{"compound": "monoclinic AlGa3Ba12Te2O24", "space_group": "Pm", "system": "(001) surface", "method": "band alignment in G0W0 (on r2SCAN's bands)", "ionisation energy by G0W0 at the most stable face [eV]": 4.57, "electron affinity by G0W0 [eV]": -0.08}
{"compound": "monoclinic Ca2P2O7", "space_group": "C2/c", "system": "(11-1) surface", "method": "band alignment in G0W0 (on r2SCAN's bands)", "ionisation energy by G0W0 at the most stable face [eV]": 8.67, "electron affinity by G0W0 at the most stable face [eV]": -0.09}
{"compound": "orthorhombic Ti2GaKO6", "space_group": "Cmcm", "system": "(010) surface", "method": "band alignment in G0W0 (on r2SCAN's bands)", "ionisation energy by G0W0 at the most stable face [eV]": 5.65, "electron affinity by G0W0 at the most stable face [eV]": 0.14}
{"compound": "rhombohedral Bi6TeO12", "space_group": "R-3", "system": "(11-20) surface", "method": "band alignment in G0W0 (on r2SCAN's bands)", "ionisation energy by G0W0 at the most stable face [eV]": 5.91, "electron affinity by G0W0 [eV]": 2.09}
{"compound": "trigonal SiC", "space_group": "P-3m1", "system": "(0001) surface", "method": "band alignment in G0W0 (on r2SCAN's bands)", "ionisation energy by G0W0 at the most stable face [eV]": 5.41, "electron affinity by G0W0 [eV]": 3.87, "expt.": "SiC (4H, P63mc): electron affinity 3.1 eV ((0001) face); SiC (cubic, F-43m): ionisation energy 7 eV (photoemission threshold)"}
{"compound": "monoclinic AlCaGeN3", "space_group": "Cc", "system": "(010) surface", "method": "G0W0@r2SCAN, with the vacuum from r2SCAN", "ionisation energy by G0W0 at the most stable face [eV]": 6.31, "electron affinity by G0W0 at the most stable face [eV]": 1.27}
{"compound": "RbLaSi2Te2O12", "space_group": "P312", "system": "(0001) surface", "method": "band alignment in G0W0 (on r2SCAN's bands)", "ionisation energy by G0W0 at the most stable face [eV]": 6.78, "electron affinity by G0W0 at the most stable face [eV]": 0.18}
{"compound": "trirutile MgBi2O6", "system": "(110) surface", "method": "band alignment in G0W0 (on r2SCAN's bands)", "remark": "about 1.5 eV less on a face of like energy; a learned potential puts a cut that couldn't be used 0.08 J/m² lower", "ionisation energy by G0W0 at the most stable face [eV]": 8.87, "electron affinity by G0W0 [eV]": 7.71}
{"compound": "orthorhombic ScBiO4", "space_group": "Cmmm", "system": "(010) surface", "method": "band alignment in G0W0 (on r2SCAN's bands)", "ionisation energy by G0W0 at the most stable face [eV]": 8.70, "electron affinity by G0W0 [eV]": 6.71}
{"compound": "Be(HCO3)2", "space_group": "C2221", "system": "(101) surface", "method": "band alignment in G0W0 (on r2SCAN's bands)", "ionisation energy by G0W0 at the most stable face [eV]": 10.47, "electron affinity by G0W0 at the most stable face [eV]": 0.15}
{"compound": "monoclinic ScPb5KO12", "space_group": "C2/m", "system": "(101) surface", "method": "band alignment in G0W0 (on r2SCAN's bands)", "ionisation energy by G0W0 at the most stable face [eV]": 7.57, "electron affinity by G0W0 [eV]": 5.45}
{"compound": "Rb2LuScO4", "space_group": "Pmma", "system": "(100) surface", "method": "band alignment in G0W0 (on r2SCAN's bands)", "ionisation energy by G0W0 at the most stable face [eV]": 2.61, "electron affinity by G0W0 [eV]": -3.36}
{"compound": "ZnAl2O4 spinel", "space_group": "Fd-3m", "system": "(100) surface", "method": "band alignment in G0W0 (on r2SCAN's bands)", "ionisation energy by G0W0 at the most stable face [eV]": 8.40, "electron affinity by G0W0 at the most stable face [eV]": 1.14}
{"compound": "orthorhombic AlBa3O3NHF", "space_group": "Cmce", "system": "(111) surface", "method": "band alignment in G0W0 (on r2SCAN's bands)", "remark": "about 0.9 eV less on a face of like energy", "ionisation energy by G0W0 at the most stable face [eV]": 5.59, "electron affinity by G0W0 [eV]": -0.11}
{"compound": "low-BaSi2O5", "system": "(100) surface", "method": "band alignment in G0W0 (on r2SCAN's bands)", "ionisation energy by G0W0 at the most stable face [eV]": 7.13, "electron affinity by G0W0 at the most stable face [eV]": -0.93}
{"compound": "monoclinic YNaK2F6", "space_group": "P2_1/c", "system": "(110) surface", "method": "band alignment in G0W0 (on r2SCAN's bands)", "remark": "about 1.7 eV more on a face of like energy", "ionisation energy by G0W0 at the most stable face [eV]": 10.60, "electron affinity by G0W0 at the most stable face [eV]": -1.00}
{"compound": "trigonal HgSCl", "space_group": "P-3m1", "system": "(0001) surface", "method": "band alignment in G0W0 (on r2SCAN's bands)", "remark": "about 1.8 eV less on a face of like energy; the crystal distorts in a learned potential", "ionisation energy by G0W0 at the most stable face [eV]": 8.72, "electron affinity by G0W0 [eV]": 6.90}
{"compound": "rhombohedral Ba3Na2O4", "space_group": "R-3m", "system": "(0001) surface", "method": "band alignment in G0W0 (on r2SCAN's bands)", "remark": "about 0.6 eV more on a face of like energy", "ionisation energy by G0W0 at the most stable face [eV]": 3.92, "electron affinity by G0W0 [eV]": -0.52}
{"compound": "orthorhombic Sc3BO6", "space_group": "Pnma", "system": "(021) surface", "method": "G0W0@r2SCAN, with the vacuum from r2SCAN", "remark": "about 2.0 eV less on a face of like energy", "ionisation energy by G0W0 at the most stable face [eV]": 8.84, "electron affinity by G0W0 at the most stable face [eV]": 1.80}
{"compound": "rhombohedral SrBaO2", "space_group": "R-3m", "system": "(10-14) surface", "method": "G0W0@r2SCAN, with the vacuum from r2SCAN", "ionisation energy by G0W0 at the most stable face [eV]": 4.80, "electron affinity by G0W0 [eV]": 0.18}
{"compound": "cubic TlBH4", "space_group": "F-43m", "system": "(210) surface", "method": "band alignment in G0W0 (on r2SCAN's bands)", "remark": "about 0.3 eV more on a face of like energy", "ionisation energy by G0W0 at the most stable face [eV]": 7.72, "electron affinity by G0W0 at the most stable face [eV]": 1.59}
{"compound": "monoclinic Y2BaF8", "space_group": "C2/m", "system": "(100) surface", "method": "band alignment in G0W0 (on r2SCAN's bands)", "ionisation energy by G0W0 at the most stable face [eV]": 11.46, "electron affinity by G0W0 at the most stable face [eV]": -0.12}
{"compound": "orthorhombic La2BaO4", "space_group": "Pnma", "system": "(001) surface", "method": "G0W0@r2SCAN, with the vacuum from r2SCAN", "ionisation energy by G0W0 at the most stable face [eV]": 5.84, "electron affinity by G0W0 [eV]": 0.82}
{"compound": "Ca4Ta2O9", "space_group": "P-3c1", "system": "(0001) surface", "method": "G0W0@r2SCAN, with the vacuum from r2SCAN", "ionisation energy by G0W0 at the most stable face [eV]": 5.23, "electron affinity by G0W0 at the most stable face [eV]": -1.81}
{"compound": "triclinic TaBiO4", "space_group": "P-1", "system": "(001) surface", "method": "band alignment in G0W0 (on r2SCAN's bands)", "remark": "about 0.5 eV more on a face of like energy", "ionisation energy by G0W0 at the most stable face [eV]": 7.13, "electron affinity by G0W0 [eV]": 2.73}
{"compound": "Li6Ba8Mg2NF23", "space_group": "I4/mmm", "system": "(101) surface", "method": "G0W0@r2SCAN, with the vacuum from r2SCAN", "remark": "about 1.0 eV more on a face of like energy", "ionisation energy by G0W0 at the most stable face [eV]": 4.09, "electron affinity by G0W0 [eV]": -1.02}
{"compound": "NaBNH5", "space_group": "Pbca", "system": "(001) surface", "method": "band alignment in G0W0 (on r2SCAN's bands)", "ionisation energy by G0W0 at the most stable face [eV]": 7.18, "electron affinity by G0W0 at the most stable face [eV]": -0.36}
{"compound": "orthorhombic Li2KRbO2", "space_group": "Pcca", "system": "(010) surface", "method": "band alignment in G0W0 (on r2SCAN's bands)", "ionisation energy by G0W0 at the most stable face [eV]": 3.17, "electron affinity by G0W0 [eV]": -1.99}
{"compound": "trigonal BaBPO5", "space_group": "P3_221", "system": "(10-10) surface", "method": "band alignment in G0W0 (on r2SCAN's bands)", "ionisation energy by G0W0 at the most stable face [eV]": 9.13, "electron affinity by G0W0 at the most stable face [eV]": 0.12}
{"compound": "orthorhombic Hf2GaKO6", "space_group": "Cmcm", "system": "(010) surface", "method": "band alignment in G0W0 (on r2SCAN's bands)", "ionisation energy by G0W0 at the most stable face [eV]": 6.58, "electron affinity by G0W0 at the most stable face [eV]": 0.24}
{"compound": "orthorhombic Ba4LaB3O9Te", "space_group": "C222_1", "system": "(010) surface", "method": "band alignment in G0W0 (on r2SCAN's bands)", "remark": "about 0.4 eV less on a face of like energy; a learned potential puts a cut that couldn't be used 0.15 J/m² lower; the crystal distorts in a learned potential", "ionisation energy by G0W0 at the most stable face [eV]": 6.28, "electron affinity by G0W0 [eV]": 1.01}
{"compound": "monoclinic Y2La4O9", "space_group": "C2/m", "system": "(20-1) surface", "method": "G0W0@r2SCAN, with the vacuum from r2SCAN", "ionisation energy by G0W0 at the most stable face [eV]": 7.06, "electron affinity by G0W0 at the most stable face [eV]": 1.35}